Computed values

* triclinic C16H16N2S4 (P-1), at 4 GPa: rVV10 (remark: doubtful) harmonic mean of the directional hole effective masses 4.185 m_e
* ScGa2AlN4 (Pm), at 4 GPa: GGA-PBEsol (remark: doubtful) harmonic mean of the directional hole effective masses 1.146 m_e
* monoclinic ordered Hg0.4Mg0.6Se0.6Te0.4 (Cm): GGA-PBEsol (remark: doubtful) harmonic mean of the directional hole effective masses 0.224 m_e
* orthorhombic Ba3O7Ti2 (Imm2), (010) in-plane biaxial strain of -1%: r²SCAN (remark: doubtful) harmonic mean of the directional hole effective masses 1.466 m_e